Computed values

ordered Sr₀.₅Ca₀.₅Ga(010) surface in Amm2 (slab thickness = 4.1 Å) was studied in r²SCAN (remark: doubtful: it includes the strain energy of another functional's geometry), where its surface energy equals 0.63 J/m2.
Zr₆ZnSb₂ in P6̄2m was studied in BEEF-vdW (remark: doubtful: it includes the strain energy of another functional's geometry), where its energy of formation equals -0.51 eV/atom.
Within r²SCAN, a neutral lanthanum vacancy in SrLaCoH₆ in F4̄3m (cell size N_atoms = 36) is found to have a density of states within about 0.4 eV of the Fermi level of 0.149 states/eV per atom, a spin polarisation near the Fermi level of 91.19 % and a largest spin moment on one atom of 0.882 μB.
Neutral antimony on the niobium site (11-fold site) in Nb₅Ge₂Sb in I4/mcm (32 atoms per supercell, pure elements as reference) was studied in PET-OMat-S (machine-learned potential), where its defect formation energy equals 2.44 eV.
chrome carbide in Cmcm was studied in LDA, where its density of states within about 0.4 eV of the Fermi level equals 0.776 states/eV per atom.
Within HSE, Fe₆BSiGe in P6̄ is found to have a calculated band gap of 0.00 eV.
Within HSE, Sc₄FeGa₃(110) surface in P4/mmm (slab thickness = 4.5 Å) is found to have a calculated band gap of 0.00 eV.
AuSnBi₂ in Pmmn was studied in optB88-vdW (remark: doubtful: it includes the strain energy of another functional's geometry), where its energy of formation equals 0.07 eV/atom.
Y₅N in R3̄m was studied in HSEsol, where its calculated band gap equals 0.00 eV.
Cs₂HgF₆(110) surface in Fm3̄m (slab thickness = 12.8 Å) was studied in GGA-PBEsol, where its surface energy equals 0.11 J/m2.
A substitutional chlorine impurity at the oxygen site (next to 1 Cr) in CrIn₂SbO₈ in Cmmm (substitution level 1/16) was studied in HSE12 (remark: doubtful: the step to a band edge, which was taken from another method's bands, may not hold here), where its calculated widest gap near the Fermi level equals 1.799 eV and its calculated gap between filled and empty levels equals 1.799 eV.
Within PBEsol+SOC, RuFeAl₂(110) surface in Fm3̄m (slab thickness = 4.1 Å) is found to have a density of states within about 0.2 eV of the Fermi level of 1.125 states/eV per atom, a largest spin moment on one atom of 2.401 μB and a largest orbital moment on one atom, in size of 0.086 μB.
A neutral nitrogen vacancy (6-fold site) in Hf₃Zr₃TiN₈ in R3̄m (cell size N_atoms = 60) was studied in r²SCAN+SOC (remark: doubtful), where its density of states within about 0.4 eV of the Fermi level equals 0.221 states/eV per atom.
Al substituting for Ge in MgLa2GeO6 in R-3 (1 in 4) was studied in r²SCAN, where its substitution energy equals -1.32 eV.
HfVGa in P4/nmm was studied in PET-MAD-S 1.6 (machine-learned potential) (remark: without LO-TO splitting), where its top optical phonon equals 286 cm-1.
YB₂C(100) surface in Pbam (slab thickness = 13.4 Å) was studied in GGA-PBEsol, where its work function equals 3.10 eV.